First-principles data

We ran DFT (PBEsol) on Sc5Pt2Sb [I4/mcm] and found that its shear elastic modulus is 25 GPa and its tensile modulus is 69 GPa.
We ran DFT (r2SCAN) on ScTa4C5 [R-3m, #166] and found that its shear elastic modulus is 217 GPa and its tensile modulus is 523 GPa.
We ran DFT (r2SCAN) on 1T-palladium ditelluride and found that its shear elastic modulus is 22 GPa and its tensile modulus is 58 GPa.
We ran DFT (r2SCAN) on Pd3Ag [I4/mmm, #139] and found that its shear elastic modulus is 50 GPa and its tensile modulus is 137 GPa.
We ran DFT (r2SCAN) on FeCo4 [I4/m, #87] and found that its shear elastic modulus is 109 GPa and its tensile modulus is 278 GPa.
When Sc5Pd4Si6 [Immm, #71] is calculated with DFT (r2SCAN), the shear elastic modulus is 75 GPa and the tensile modulus is 189 GPa.
We ran r2SCAN+U on Ba7CaTi20O36 [P1, #1] and found that its shear elastic modulus is 91 GPa and its tensile modulus is 227 GPa.
When In(SH)S [Pmn21, #31] is calculated with r2SCAN+rVV10, the shear elastic modulus is 25 GPa and the tensile modulus is 66 GPa.
When coesite (silica) is calculated with DFT (r2SCAN), the shear elastic modulus is 62 GPa and the tensile modulus is 156 GPa. In the lab, it shows a shear modulus of 61.6 GPa (coesite, single crystal, 298 K) and a Young's modulus of 157.06 GPa (coesite, 298 K, isotropic aggregate average from single-crystal elastic constants).
We ran DFT (r2SCAN) on LuCuS2 [Pnma, #62] and found that its shear elastic modulus is 38 GPa and its tensile modulus is 98 GPa.
When Zr6RuBi2 [P-62m, #189] is calculated with DFT (r2SCAN), the shear elastic modulus is 55 GPa and the tensile modulus is 142 GPa.
When Ho5CoSb2 [Pnma, #62] is calculated with r2SCAN+rVV10, the shear elastic modulus is 39 GPa and the tensile modulus is 99 GPa.